According to r2SCAN+rVV10, the etch step (*O)2SiF2 + CHF3(g) → (*O)SiF3 + *OCHF2 (CHF3 breaking the Si-O back bond; once the site has reacted with 1 HF) on α-cristobalite SiO2 cut along the (101) plane and hydroxylated to 4.9 Q³ Si–OH groups per nm² (1.63 nm² slab model) (remark: so low a frequency is only rough) has a lower bound for the imaginary wavenumber at the transition state of 161 cm⁻¹.
According to r2SCAN+rVV10, the reaction Si3H8 → SiH2(SiH3)* + SiH3* on clean p(2×2)-reconstructed Si(100) surface with asymmetric dimers (slab cell with a surface area of 1.18 nm²) (remark: an unconfirmed saddle) has a lower limit on the imaginary-mode wavenumber at the TS of 129 cm⁻¹.
At the r2SCAN+rVV10 level, the etch step (*Ge)3GeCl + H2O(g) → (*Ge)3Ge(OH) + HCl(g) (H2O replacing Cl) on chlorine-terminated germanium (111) with one Ge-Cl bond per top-layer atom (1.25 nm² slab model) (remark: so low a frequency is only rough) shows a lower bound for the imaginary wavenumber at the transition state of 112 cm⁻¹.
According to r2SCAN+rVV10, the etch step (*Ge)(*GeH)(*Si)Si(OH) + HBr(g) → (*Ge)(*GeH)(*Si)SiBr + H2O(g) (HBr replacing OH) on Si0.5Ge0.5(100) surface with OH on the Si atom and H on the Ge atom of every dimer, on alternating sides of the dimer row (Si site, nearest neighbors before the step: O 1.66 Å, Si 2.36 Å, Ge 2.40 Å, Ge 2.47 Å, bond broken: 1.66 Å, cell area: 1.22 nm²) (remark: one random arrangement of the alloy; so low a frequency is only rough) has a lower bound for the imaginary wavenumber at the transition state of 89 cm⁻¹.
At the r2SCAN+rVV10 level, the reaction N-Hf(C5H5)(NMe2)2* + NH3 + NH3 → N-Hf(C5H5)(NH2)(NMe2)* + HNMe2 + NH3 (co-reactant's ligand exchange; following N-H* + HfCp(NMe2)3 → N-Hf(C5H5)(NMe2)2* + HNMe2; the grafted Hf is bonded to one NH of the surface) on NH2/NH-terminated β-Si3N4(0001) (6.0 NH2 nm⁻², 6.0 NH nm⁻²) (lateral cell area of 1.50 nm²) shows a lower bound on ν‡ (imaginary mode, absolute value) of 528 cm⁻¹.